PBE+D3(BJ) gives WMoSe2Te2 (space group P3m1) (-0.8% uniaxial deformation along [1-100]) an a of 3.368 angstrom, a c-axis lattice parameter of 13.28 angstrom, a mass per unit volume of 8.783 g/cm³, a mean nearest-neighbor separation of 2.594 angstrom, a shortest Te–neighbor distance in the first coordination shell of 2.703 angstrom and a maximum first-shell bond length around tellurium of 2.716 angstrom. r2SCAN meta-GGA predicts that Nb3MoO8 (space group Cmmm) ((100) biaxial strain, ε = -1%) has an a of 6.819 angstrom, a lattice parameter b of 6.953 angstrom, a c-axis lattice parameter of 5.852 angstrom, a mass per unit volume of 6.016 g/cm³, a mean nearest-neighbor separation of 1.999 angstrom and a shortest Nb–neighbor distance in the first coordination shell of 1.979 angstrom. r2SCAN+D3(BJ) gives ordered GaSe0.625S0.375 (space group P3m1) ((0001) biaxial strain, ε = -0.5%) an a of 3.671 angstrom, a c-axis lattice parameter of 31.88 angstrom, a mass per unit volume of 4.681 g/cm³, a mean nearest-neighbor separation of 2.401 angstrom, a shortest Se–neighbor distance in the first coordination shell of 2.431 angstrom and a maximum first-shell bond length around selenium of 2.432 angstrom. DFT (PBEsol) predicts that RuCoPd2Si8 (space group P4mm) (+1.5% biaxial strain in the (001) plane) has an a of 3.905 angstrom, a c-axis lattice parameter of 11.61 angstrom, a mass per unit volume of 5.607 g/cm³, a mean nearest-neighbor separation of 2.393 angstrom, a shortest Si–neighbor distance in the first coordination shell of 2.298 angstrom and a maximum first-shell bond length around silicon of 2.887 angstrom.